| Crystal | System | Theory | Remark | Result |
|---|---|---|---|---|
| amorphous InGaZnO4 of low density (5.24 g/cm³) | In atom (bonded to 5 O; to 6 O without the defect; 3.80 Å from the defect) at interstitial H (charge +1; as a hydroxyl; nearest metals Zn at 2.6 Å, Zn at 2.6 Å, In at 2.8 Å, In at 2.9 Å and Ga at 3.2 Å) | r²SCAN | not checked against measurements; a learned potential made the glass; without the cell's charged background, about 0.2 eV higher per unit of positive charge; with the core hole its sign may differ | initial-state In 1s binding-energy shift (relative to its element's mean in the defect-free film) -0.24 eV; initial-state In 1s binding-energy shift (relative to the same atom without the defect) -0.06 eV |
| methylated amorphous SiO2 (a model of SiOCH), with 2.8 Si-CH3 and 1.4 OH per nm² | AsH3 adsorbed, 1.45 nm² cell | r2SCAN+rVV10 | one patch of a glass that a learned potential made; the slab may have a lower form | change in the cell's dipole moment on adsorption (positive if its positive end points outward) -0.04 e Å; zero-point correction to the adsorption energy 0.04 eV; harmonic entropy of adsorption (250 °C, 1 bar) -117 J/(mol K) |
| baddeleyite-type hafnium oxide | (Cu(i)–Si(Hf)) defect complex, defect charge +1, C1 point symmetry | r²SCAN | the structure may be metastable in r2SCAN | bond length Si-O (the shortest at the defect) 1.666 Å; net spin moment 0 μB |
| pristine Ru(0001) | tetraisopropoxohafnium adsorbed, 1.57 nm² of surface per supercell | transition-state theory on optB88-vdW//r2SCAN+rVV10 | not checked against measurements | Arrhenius activation energy of molecular desorption (250 °C) 2.93 eV; log10 of the rate constant of molecular desorption in s⁻¹ (150 °C) -12.7; log10 of the rate constant of molecular desorption in s⁻¹ (250 °C) -6.0; log10 of the rate constant of molecular desorption in s⁻¹ (350 °C) -1.5; log10 of the rate constant of molecular desorption in s⁻¹ (450 °C) 1.8 |